Computed values

crystal & space group & method & net spin moment [μB/atom] \\
\hline
Mg₃LaAs₃ & R3m, #160 & r²SCAN+rVV10 & 0.00 \\
U3CS & Cm & r2SCAN & 0.00 \\
SeS & C2 & r2SCAN & 0.00 \\
vulcanite CuTe & - & r2SCAN & 0.00 \\